Calculated properties

[r2SCAN with HSE06 band edges] wurtzite AlN in P63mc, Au on Al's site, in the growth that favours it most, with chemical potentials relative to the elements of 0 eV for Au and -2.23 eV for Al (remark: an unsure finite-size correction; not checked against measurements): formation energy with Fermi level at valence band top (charge -3) = 17.89 eV, formation energy with Fermi level at valence band top (charge -4) = 23.66 eV
[PW6B95-D3(BJ)//ωB97X-D3(BJ)] gas-phase ligand exchange Ti(N(CH3)2)3Cp + BH3 → TiH(N(CH3)2)2Cp + BH2N(CH3)2 (remark: not checked against measurements): reaction enthalpy at 298 K = -97.5 kJ/mol